DFT results

With r2SCAN on r2SCAN+rVV10 geometries, we obtain for a Cl atom (in Cl2HOSi; bonded to Si; one of 2 alike) of the adsorbed product of the step O-SiCl3* + H2O → O-SiCl2(OH)* + HCl (earlier: SiCl4 binds at O-H and loses Cl as HCl) on α-cristobalite SiO2(101) with 4.9 single silanols per nm² (coverage 0.61 per nm²) (remark: the product may have lower forms) a Bader effective charge of chlorine in the ground state of -0.75 e, a q_Bader(Cl) with the core hole (hole charge included) of 0.05 e and a screening electrons gained by the adsorbate with the core hole (Bader count, which overstates charge transfer) of 0.10.

With r2SCAN on r2SCAN+rVV10 geometries, we obtain for a Cl atom (bonded to Zr; accepting an H bond from O; one of 4 alike) of intact adsorbed ZrCl4 on hydroxylated α-Al2O3(0001), with 15.3 bridging OH per nm² (coverage 0.73 per nm²) a Bader effective charge of chlorine in the ground state of -0.66 e, a q_Bader(Cl) with the core hole (hole charge included) of 0.05 e, a screening electrons gained by the adsorbate with the core hole (Bader count, which overstates charge transfer) of 0.16 and a full span of initial-state Cl 2p3/2 XPS shifts within the set of like atoms (highest − lowest) of 0.14 eV.

Calculations on a Cl atom (bonded to Si) of intact adsorbed SiMe2Cl2 on (2×2)-O_hcp/Ru(0001) at θ_O = 0.25 (coverage 0.99 per nm²) with r2SCAN on r2SCAN+rVV10 geometries (remark: at best metastable, as a reacted form is lower; the hole is probably overscreened in this small cell; a charge-transfer final state, so the main line may lie higher) yield a q_Bader(Cl) with the core hole (hole charge included) of -0.07 e and a screening electrons gained by the adsorbate with the core hole (Bader count, which overstates charge transfer) of 0.43.

Calculations on a Cl atom (bonded to 3 Ir of the surface) of reacted GaCl3 (split into Cl2Ga (on Ir) and Cl (on Ir)) on Ir(111) (clean surface) (coverage 0.98 per nm²) with r2SCAN on r2SCAN+rVV10 geometries (remark: other products may be lower) yield a Bader effective charge of chlorine in the ground state of -0.34 e, a q_Bader(Cl) with the core hole (hole charge included) of 0.02 e and a screening electrons gained by the adsorbate with the core hole (Bader count, which overstates charge transfer) of 0.67.